Calculations on AuAl₃P₄ (P3m1) with hybrid DFT (HSE06) yield a V/N of 20.6 Å³ per atom.

With DFT (PBEsol), we obtain for RbHS (P2₁/m) a V/N of 25.5 Å³ per atom.

With vdW-DF-cx, we obtain for TeS₂ (C2) (biaxial ε_∥ = +3.6%, (100) plane) (remark: doubtful: it relaxed to a cell whose proportions differ from the given one's by over 8%) a V/N of 24.8 Å³ per atom.

Calculations on Rh₂Cu₃ (R3̄m) (biaxial ε_∥ = +1.5%, (0001) plane) with SG4 yield a V/N of 12.7 Å³ per atom.